First-principles data

formula	system	functional	remark	In 3d core-level binding energy shift relative to the In average in the defect-free film [eV]
low-density amorphous InGaZnO4 (4.75 g/cm³)	In atom (neighbours O at 1.99, 2.03, 2.07 and 2.14 Å; nearest metal Ga at 2.89 Å), pristine structure from quench run 7	r2SCAN ΔSCF	not checked against measurements; a learned potential made the glass	0.37